| crystal | case | method | remark | result |
|---|---|---|---|---|
| clean (110) facet of Mo | reaction MoCp2H2 → MoH(C5H5)2* + H* (MoCp2H2 = bis(cyclopentadienyl)dihydridomolybdenum) at a full inhibitor layer of bis(dimethylamino)dimethylsilane (bound by SiMe2(NMe2)2 → SiC6H17N2* + ½ H2; 2.0 per nm²), cell footprint 1.54 nm² | r2SCAN+rVV10 | not checked against measurements; other bonds change too; the inhibitors move aside, over an unknown barrier | reaction energy to the adsorbed products, relative to the separated reactants -1.47 eV |
| the reaction Al(CH3)3Cl* + Cu* → Al(CH3)2Cl* + Cu(CH3)* on Al-terminated θ-CuAl2(001) | - | RPBE//rev-vdW-DF2 | this method puts whole depositions too far uphill; the surface itself rearranges | ΔE of reaction with adsorbates at infinite separation -0.43 eV |